DFT results

[r²SCAN + transition-state theory with a kT/h prefactor] oxygen vacancy close to the interface between amorphous SiO2 and (-201) β-Ga2O3, 2.9 Å into the β-Ga2O3 from interface 1, total charge 0, reaction: the O vacancy + H2 → 2 H on its cations (remark: one path at one site in one model; not checked against measurements): lg(kf/s⁻¹), ZPE-corrected, at 125 °C = 8.6, lg(kf/s⁻¹), ZPE-corrected, at 400 °C = 10.6, log10 of the ZPE-corrected reverse rate constant in s⁻¹ at 125 °C = -4.4, log10 of the ZPE-corrected reverse rate constant in s⁻¹ at 400 °C = 2.9